Within DFT-LDA, Cd-substituted wurtzite ZnO (16.7% cation-site substitution) (σ = 0, monodomain, single SQS configuration, Zn$_{40}$Cd$_8$O$_{48}$) (remark: not checked against measurements; the gap is narrow, which makes responses unsure) is found to have an elastic stiffness coefficient c11 (Voigt notation) of 203 GPa, an elastic stiffness coefficient c12 (Voigt notation) of 133 GPa, an elastic stiffness coefficient c13 (Voigt notation) of 120 GPa, an elastic stiffness coefficient c33 (Voigt notation) of 212 GPa and an elastic stiffness coefficient c44 (Voigt notation) of 33 GPa.
Within DFT (PBEsol), the asymmetric 37° ($\bar{4}$ $\bar{3}$ 5)/($\bar{1}$ 0 1) GB in θ-phase CuAl$_2$ (remark: not checked against measurements; a lower structure may exist) is found to have an E$_{GB}$ of 0.41 J/m^2.
Within r2SCAN meta-GGA, an O atom (bonded to 2 In and 1 Zn; 3.10 Å from the defect) at an O vacancy holding two H (charge +2; as one H on metal and a hydroxyl; the missing O was bonded to 2 In and 1 Ga; nearest metals Ga at 1.7 Å, In at 2.0 Å, In at 2.4 Å, Ga at 3.3 Å and Zn at 3.8 Å) in a-InGaZnO$_4$ (low density, 4.75 g/cc) (remark: not checked against measurements; a learned potential made the glass; without the cell's charged background, about 0.2 eV higher per unit of positive charge; with the core hole its sign may differ) is found to have an O 1s binding energy shift without final-state effects, relative to the O average in the defect-free film of 0.58 eV and an O 1s binding energy shift in the initial-state approximation, relative to the same atom without the defect of 0.25 eV.
Within PBEsol ΔSCF on r2SCAN+rVV10 geometries, a surface Zr atom (bonded to 6 O, and to N of the adsorbate; 0.8 Å below the adsorbate-free surface's top heavy atom) beside intact adsorbed SiMe3(NMe2) on clean m-ZrO$_2$($\bar{1}$11) (surface concentration Γ = 0.75 nm⁻²) (remark: its lab check passed, but had no case like this; its calibration, in a metal, may not carry over; less sure for a transition metal in a compound) is found to have an E$_B$(Zr 3d5/2) (adsorbate-free surface E$_{vac}$ = 0, calibrated to one experimental line) of 186.30 eV.